DFT results

Formula	Method	Remark	Kubo-Greenwood dc resistivity at room temperature [uOhm cm]
amorphous zirconium-copper-aluminum-nickel alloy (55 at.% Zr, 30 at.% Cu, 10 at.% Al and 5 at.% Ni)	r²SCAN	a learned potential made the glass	175